DFT results

LDA predicts that CaMgTe2 (space group R-3m) has a c13 of 31.89 GPa, a c33 of 81.70 GPa, a c44 of 33.87 GPa, a VRH Poisson's ratio of 0.247, an aggregate compressional wave velocity VP of 4.297 km s⁻¹ and a S-wave velocity of the polycrystalline material of 2.489 km s⁻¹.
Stillinger-Weber (force field) gives HgZnCdSe₃ (space group Cc) (+1% uniaxial strain parallel to [010]) (remark: without LO-TO splitting) an ω_max(Γ) of 309 cm⁻¹.